Simulation summary

| crystal | space group | theory | remark | ΔHf [eV atom⁻¹] |
|---|---|---|---|---|
| CuGaSeTe | No. 24 | SCAN | doubtful: it includes the strain energy of another functional's geometry | -0.38 |